rock salt tin antimonide(110) [Fm3̄m], d_slab = 12.9 Å by DFT (PBEsol) => surface energy per unit area 0.47 J/m^2
Pb₂TeSe [P4/mmm] by DFT (r2SCAN) (remark: doubtful: it includes the strain energy of another functional's geometry) => alloy formation enthalpy from the Fm3̄m parent compounds PbSe and PbTe 36.56 meV per atom